ωB97X-D3(BJ) predicts that the gas-phase conversion of Ta(CH3)3Cl2 to Ta(CH3)3ClI via protonolysis by HI with release of HCl has a ΔS of reaction at 1 bar and 298 K of 5.3 J/(mol K) and a ZPE correction to ΔH_rxn of 2.1 kJ mol⁻¹. PBEsol on HSE06 geometries gives Ga on Zr's site next to a vacancy of O in monoclinic ZrO2 (P21/c) (charge -2, spin 1/2, on the O site with 3 Zr at a mean 2.09 Å, about C1 symmetry, nucleus: Zr with 7 O at 2.04 to 2.27 Å, 3.46 Å from the atom with the most spin) (remark: not checked against measurements) a quadrupolar coupling constant of ⁹¹Zr of -25.8 MHz. rev-vdW-DF2 predicts that the reaction Si(CH3)2(OCH(CH2N(CH3)2)(CH3))* → dmap* + Si(CH3)2* on Ni(111) (dmap: 1-dimethylamino-2-propoxide) has a dTS(O-Si), breaking bond of 2.49 angstrom, an imaginary frequency of the transition state (magnitude, rigid slab) of 160 cm^-1, a Bader charge on the adsorbate in the transition state (net) of -0.01 e and a change in forward activation energy on including zero-point energy of -0.06 eV. HISS gives one N atom replacing one O atom in amorphous Ga-Zn oxide (Ga:Zn atomic ratio 1:2) (remark: a learned potential made the glass; not checked against measurements, and a related check on crystals missed) an O vacancy filling energy standard deviation across sites (½N2 as the source, initial charge 0, final charge -1, Fermi energy at the CBM) of 0.48 eV and an O vacancy filling energy standard deviation across sites (½N2 as the source, initial charge +2, final charge -1, Fermi energy at the CBM) of 0.69 eV. HSE gives substitutional Mg on the Al site in theta-alumina (charge 0, spin 1/2, on the Al site with 6 O at a mean 1.93 Å, about C1 symmetry, nucleus: O with 3 Al at 1.77 to 1.87 Å, 2.64 Å from the atom with the most spin) (remark: HSE06, which gave the structure, may spread the hole too far) a smallest-magnitude principal value of the ¹⁷O hyperfine tensor of -0.07 MHz, a principal component of A(¹⁷O) with the second-largest magnitude of -0.22 MHz, an oxygen-17 hyperfine interaction tensor eigenvalue farthest from zero of -28.0 MHz and a core spin-polarisation contribution to A_iso(¹⁷O) of 7.44 MHz. HSE06 on r2SCAN geometries gives an O atom (bonded to 2 Ga and 1 Zn; 3.91 Å from the defect) at an O vacancy with one H 3.9 Å away (charge -1; as H on metal; the missing O was bonded to 1 Ga and 3 Zn; the metals nearest to the vacant site are Ga at 1.6 Å, Zn at 1.6 Å, Ga at 2.0 Å, Ga at 3.2 Å and Ga at 3.3 Å) in non-crystalline In–Ga–Zn oxide with [In]:[Ga]:[Zn] = 1:3:2 (remark: such values missed their lab check; a learned potential made the glass; it may ionize in a larger cell; metals trap two of the electrons, and in HSE06 such forms are almost never as stable as charge +1) a ¹⁷O quadrupolar coupling constant C_Q of 6.12 MHz. r2SCAN on HSE06 geometries gives substitutional Ge on the Hf site in zircon-type hafnium silicate (charge +1, spin 1/2, about C1 symmetry, nucleus: Ge with 6 O at 1.89 to 2.01 Å, part of the defect, 2.91 Å from the atom with the most spin) (remark: the sign means little, as η is near 1) an e²qQ/h of ⁷³Ge of -23.5 MHz. LAK ΔSCF on r2SCAN geometries predicts that a Ga atom (with a share of the trapped electrons; neighbours O at 1.85, 1.97 and 2.00 Å; nearest metal Zn at 2.40 Å; 1.68 Å from the defect) at an O vacancy (charge 0; the missing O was bonded to 2 Ga and 1 Zn; nearest metals Zn at 1.4 Å, Ga at 1.7 Å, Ga at 3.0 Å, Ga at 3.1 Å and Ga at 3.4 Å) in amorphous Ga-Zn-O with Ga:Zn = 1:1 (remark: not checked against measurements; a learned potential made the glass) has a Ga 2p BE shift vs. mean Ga BE of the defect-free film of -0.77 eV. PBEsol ΔSCF on r2SCAN geometries predicts that the La-Cu pair (La_{Hf}–Cu_{i}) in monoclinic hafnium oxide (P2_1/c) (charge +2, atom: O with 1 Cu at 1.80 Å, 2 Hf at 2.18 to 2.25 Å and 1 La at 2.46 Å, 1.8 Å from the defect) (remark: such values missed their lab check; less sure, as charge may have moved towards the hole) has an O 1s XPS chemical shift vs. the equivalent site in the defect-free crystal of 0.96 eV and a ΔEB(O 1s) relative to the perfect-crystal O site average of 0.73 eV. HSE gives Al on Si's site next to interstitial Cu in alpha-quartz SiO2 (P3221) (in its lowest form at each charge) (remark: not checked against measurements) a lowest principal value of the force dipole tensor at defect charge q = 0 (positive when it dilates the crystal) of 2.6 eV, a median of the three elastic dipole tensor eigenvalues for the defect with charge 0 (positive when the crystal tends to expand) of 3.5 eV and a largest eigenvalue of the defect force-dipole tensor at charge 0 (positive when the defect expands the lattice) of 6.4 eV. transition-state theory on PBEsol with r2SCAN+rVV10's prefactor gives a single Sb atom adsorbed on Re(0001) (remark: the same calculation in r2SCAN+rVV10 missed its lab check on barriers) a per-path rate constant for hopping in the lowest-barrier direction at 25 °C of 1.3e+10 s⁻¹ and a per-path rate constant for hopping in the lowest-barrier direction at 100 °C of 3.3e+10 s⁻¹. PW6B95-D3(BJ)//ωB97X-D3(BJ) gives gaseous Ni(CH3NC(CH3)NCH2)(Me-amd) (Me-amd: N,N'-dimethylacetamidinate) (remark: spin-contaminated) an energy of the quartet relative to the doublet of 34.2 kJ/mol. G0W0@ωB97X-D3(BJ)//ωB97X-D3(BJ) predicts that gaseous NbCl5(OMe2) (name: pentachloro(dimethyl ether)niobium) (remark: not checked against measurements) has a negative of the energy of occupied level 13 relative to vacuum, counted from the highest, degenerate levels grouped of 15.3 eV, a negative of the energy of occupied level 14 relative to vacuum, counted from the highest, degenerate levels grouped of 17.5 eV, a negative of the energy of occupied level 15 relative to vacuum, counted from the highest, degenerate levels grouped of 17.5 eV, a negative of the energy of occupied level 16 relative to vacuum, counted from the highest, degenerate levels grouped of 17.9 eV, a negative of the energy of occupied level 17 relative to vacuum, counted from the highest, degenerate levels grouped of 22.6 eV and a negative of the energy of occupied level 18 relative to vacuum, counted from the highest, degenerate levels grouped of 24.4 eV. PW6B95-D3(BJ)//ωB97X-D3(BJ) gives the bimolecular gas-phase exchange BBr2CH3 + Al(CH3)3 → BBr(CH3)2 + Al(CH3)2Br (remark: not checked against measurements) a ΔH of reaction at 298 K of -107.9 kJ mol⁻¹. transition-state theory on HSE06-D3(BJ)//r2SCAN+rVV10 with a ωB97M-V cluster correction gives the etch step (*Ge)2GeF2 + HCl(g) → (*Ge)GeClF2 + *GeH (HCl breaking the Ge-Ge back bond; once the site has reacted with 1 HF) on Ge(111), with one H on each top Ge atom (1.25 nm² cell) (remark: r2SCAN+rVV10 missed its lab check on barriers) a log10(r/s⁻¹) for barrier crossing per vacant site from the gas at 1 Torr and 25 °C of -26.0, a log10(r/s⁻¹) for barrier crossing per vacant site from the gas at 1 Torr and 250 °C of -13.6, a log10(r/s⁻¹) for barrier crossing per vacant site from the gas at 1 Torr and 600 °C of -6.9, a log₁₀ of the surface reaction rate constant k (s⁻¹) from the adsorbed state at 25 °C of -20.8, a log₁₀ of the surface reaction rate constant k (s⁻¹) from the adsorbed state at 250 °C of -6.7 and a log₁₀ of the surface reaction rate constant k (s⁻¹) from the adsorbed state at 600 °C of 0.9. DD-RSH-CAM predicts that substitutional Gd on the Sb site in orthorhombic antimony selenide (Pnma) (on the 4c site with 6 Se neighbours at a mean 2.95 Å) has a closest gadolinium–selenium distance, charge state +2 of 2.90 angstrom, an off-centre displacement of the Gd atom at charge +2 of 0.72 angstrom, a closest gadolinium–selenium distance, charge state 0 of 2.91 angstrom, an off-centre displacement of the Gd atom at charge 0 of 0.44 angstrom, a closest gadolinium–selenium distance, charge state -2 of 2.87 angstrom and an off-centre displacement of the Gd atom at charge -2 of 0.49 angstrom. HSE06 on r2SCAN+rVV10 geometries predicts that an anatase-type TiO2–ZrO2 superlattice with (100) stacking (3 and 1 cation planes in turn, stress-free, space group P21/m) (remark: not checked against measurements) has a theoretical VBM–CBM gap of 3.77 eV. LAK on r2SCAN geometries gives an O atom (bonded to 2 In and 2 Zn at 1.97 to 2.09 Å) in non-crystalline In–Ga–Zn oxide with [In]:[Ga]:[Zn] = 5:1:3 (defect-free, quenched sample 5) (remark: such values missed their lab check; a learned potential made the glass; the sign means little, as η is near 1) a ¹⁷O quadrupolar coupling constant C_Q of 2.28 MHz. r2SCAN+rVV10 + harmonic transition-state theory on rescaled rev-vdW-DF2 geometries and vibrations gives the inward B diffusion step at the TiSi(210) surface terminated by Si and Ti (axes b < c < a, 1.0 B atoms/nm², from its most stable site up to 2.15 Å deep to that 2.15 to 4.3 Å deep) (remark: not checked against measurements; run without spin, though it may be magnetic; a host atom moved far off its site) a log10 k (k in s⁻¹) at 200 °C of -18.7, a log10 k (k in s⁻¹) at 300 °C of -13.2 and a log10 k (k in s⁻¹) at 400 °C of -9.4. r2SCAN-D4/SMD//B3LYP-D4 with 12 explicit outer waters predicts that the reaction [Ge(OH)6]²⁻ + C6H6O ⇌ [Ge(C6H5O)(OH)5]²⁻ + H2O in aqueous solution (ligand, in any protonation state: phenolate) (remark: not checked against measurements, and ωB97M-V/SMD's mean absolute error on binding constants is 2.5 log units) has a log K at 25 °C of 1.0. r2SCAN+rVV10 predicts that the reaction La(CF3COO)* + 2 F* → La vacancy + LaF2(CF3COO)(g) at a top La atom (originally bonded to 9 F) on LaF3(0001) (1.33 nm² cell) (remark: not checked against measurements) has an energy to desorb the etch product of 6.31 eV. r2SCAN on HSE06 geometries gives substitutional Co on the Ti site in antiferrodistortive strontium titanate (charge -1, spin 2, about C1 symmetry, nucleus: Ti with 6 O at 1.84 to 2.04 Å, 3.87 Å from the atom with the most spin, mean of 3 alike) (remark: hardly checked against measurements for such a metal; the ground state is unsure; some of the distortion may be the host's own; in a test radical the isotropic part was over 25% off the all-electron value) an isotropic hyperfine parameter a for ⁴⁷Ti of -2.01 MHz and an A_dip(⁴⁷Ti) (A∥ = A_iso + 2A_dip) of -0.29 MHz. r²SCAN gives heavily doped GaAs (F-43m) with 1.56% substitution of Ga by Y ([Y] = 3.4×10²⁰ cm⁻³) (periodic array of neutral dopants, at the undoped r2SCAN lattice, no spin-orbit coupling) (remark: not checked against measurements) an undoped-host L-valley offset EL − Ec of 0.410 eV and a change with doping in the height of the L valley above the conduction band edge of -0.004 eV. ωB97M-V//ωB97X-D3(BJ) predicts that the gas-phase dissociative ionization e⁻ + MnCp(CO)2(PH3) → MnCp(CO)(PH3)⁺ + CO + 2 e⁻ (remark: not checked against measurements; far from the other functionals; a ground state's spin is unsure) has a thermodynamic energy threshold E_thr at 0 K of 7.49 eV. r²SCAN gives the C-vacancy pair (C_{S}–V_{W}) in 2H-tungsten disulfide (P6_3/mmc) (2H polytype, at the measured lattice, charge -2, C1 symmetry, local vibrational mode: the 3rd highest of 4) a ν_harm of 532 cm^-1 and a harmonic LVM frequency (defect carbon as ¹³C instead of ¹²C) of 513 cm^-1. transition-state theory on HSE06-D3(BJ)//r2SCAN+rVV10 gives the etch step (*NH)(*O)Si(OH)2 + H2O(g) → (*NH)Si(OH)3 + *OH (H2O breaking the Si-O back bond; once the site has reacted with 1 H2O) on amorphous Si2N2O with NH2, OH and NH surface densities of 1.7, 3.4 and 3.4 nm⁻², respectively (at the Si that starts bonded to O at 1.62, O at 1.63, O at 1.66 and N at 1.71 Å, whose 1.66 Å bond breaks, 1.18 nm² cell) (remark: r2SCAN+rVV10 missed its lab check on barriers; its edge-sharing tetrahedra may be unusually reactive; one patch of a glass that a learned potential made; one site of one small amorphous model; the surface is metastable, as it has a lower form) a log10(r/s⁻¹) for barrier crossing per vacant site from the gas at 1 Torr and 250 °C of -12.0, a log10(r/s⁻¹) for barrier crossing per vacant site from the gas at 1 Torr and 600 °C of -6.3, a log₁₀ of the surface reaction rate constant k (s⁻¹) from the adsorbed state at 25 °C of -23.5, a log₁₀ of the surface reaction rate constant k (s⁻¹) from the adsorbed state at 250 °C of -8.1 and a log₁₀ of the surface reaction rate constant k (s⁻¹) from the adsorbed state at 600 °C of 0.0. optB86b-vdW on r2SCAN geometries predicts that Ir migration by the vacancy mechanism in OsAl (Pm-3m) (on Al's site, paired with a vacancy of Al) (remark: not checked against measurements; an upper bound; activation energies built on it missed their lab check) has a 3D migration barrier of 4.43 eV and a peak energy of the highest impurity–vacancy exchange step, measured from the most strongly bound impurity–vacancy pair of 2.39 eV. HSE06 on r2SCAN geometries gives an O atom (bonded to 1 In, 2 Ga and 1 Zn; 2.60 Å from the defect) at interstitial H (charge -1; as H on metal; nearest metals In at 1.9 Å, In at 1.9 Å, In at 2.8 Å, Ga at 3.0 Å and Ga at 3.1 Å) in amorphous In-Ga-Zn oxide (In:Ga:Zn = 2:3:1) (remark: such values missed their lab check; a learned potential made the glass; usually not the lowest form at this charge; includes a lasting rearrangement of the glass) a ¹⁷O quadrupolar coupling constant C_Q of -2.27 MHz. r²SCAN gives As substituting for Si at the Σ9 (221)[1-10] symmetric tilt grain boundary in diamond-cubic Si (most stable site, charge +1, one solute atom per 1.33 nm²) (remark: no finite-size charge correction) a solute-to-nearest-Si distance for the As solute of 2.37 angstrom, an atoms-in-molecules (AIM) charge of the As solute atom of -1.29 e and an As solute Voronoi volume of 20.5 Å³. PW6B95-D3(BJ)//ωB97X-D3(BJ) predicts that a gas-phase ligand-exchange intermediate for HfF4 + Al(N(CH3)2)3 → Hf(N(CH3)2)F3 + Al(N(CH3)2)2F (singlet, with both the old and the new bonds) (remark: not checked against measurements) has an enthalpy minus the summed enthalpies of the isolated reactants, all at 298 K of -218.6 kJ mol⁻¹. r2SCAN+rVV10//rev-vdW-DF2 gives CH3* on CoSi2(111) (Si-terminated) with 9.9 Cl per nm² pre-adsorbed (1.12 nm² cell) (remark: the same calculation in rev-vdW-DF2 missed its lab check on clean surfaces; the surface itself rearranges; the layer rearranges into a higher form than its reference, and a lower one may exist; an adsorbed state may be short-lived; the layer has a lower arrangement that the search missed; may include a further rebuilding of the surface) an adsorbate binding energy (negative = attractive) of -1.02 eV and an adsorption energy penalty vs. the clean surface (positive = weaker binding) of 1.32 eV. HSE predicts that Mn on Ti's site in anatase TiO2 (I41/amd) (charge -1, spin 2, about D2d symmetry, nucleus: O with 2 Ti at 1.85 to 1.92 Å and 1 Mn at 2.02 Å, 2.02 Å from the atom with the most spin, mean of 4 alike) has a Np↑ − Np↓ in the atom's PAW sphere of 0.013 electrons.